DFT results

molybdenum (space group Im-3m, No. 229), adsorbed atomic N on the (110) surface, step-site N bonded to 2 edge Mo, non-reconstructed (5 4 -1) slab, steps ∥ [1-11], 11.5 Å terraces, 8.1 Å of step per adsorbate by PBEsol (remark: not checked against measurements; on a coarse k-mesh; may be a saddle) => energy above its best site at the step 0.46 eV
ruthenium metal (space group P63/mmc, No. 194), adsorbed atomic F on the (0001) surface, dense-packed B step with triangular microfacets, non-reconstructed (01-19) vicinal with an A-B-A-B step sequence and 10.5 Å mean step spacing, step-site F* bound to 1 Ru_edge, one every 8.1 Å of step by PBEsol (remark: not checked against measurements; on a coarse k-mesh; may be a saddle) => energy above its best site at the step 0.23 eV
nickel (space group Fm-3m, No. 225), adsorbed atomic S on the (111) surface, unreconstructed (332) vicinal face with 11.3 Å terraces, close-packed B ledges (triangular microfacets) decorated with one sulfur atom per 7.3 Å, each in an fcc hollow and attached to 2 edge-row and 1 terrace Ni by PBEsol (remark: not checked against measurements; on a coarse k-mesh; may be a saddle) => energy above its best site at the step 0.31 eV
copper (space group Fm-3m, No. 225), adsorbed atomic O on the (100) surface, unreconstructed vicinal (9 -1 1) surface, steps along [011], terrace width 11.4 Å, one O per 7.6 Å of step length, O at a step site coordinated to 2 terrace and 2 step-foot Cu atoms by PBEsol (remark: not checked against measurements; on a coarse k-mesh; may be a saddle) => energy above its best site at the step 0.33 eV